{"compound": "V2Fe5Pt", "space_group": "C222", "method": "DFT-PBEsol", "remark": "doubtful: the cell and its end members may not have kept one structure", "enthalpy of mixing ΔH_mix from the I4/mmm end members VPt₃ and VFe₃ [meV per atom]": -17.59}